DFT results

Q: What does r2SCAN give for Al on the Sc site at the Σ11 (113)[1-10] symmetric tilt grain boundary in L1_2 Al3Sc (substituting on the most open Sc site, one antisite atom per 1.11 nm²) (remark: not checked against measurements)?
A: The segregation energy from substitutional solution in the Al3Sc bulk (negative when the solute is bound) is 0.02 eV.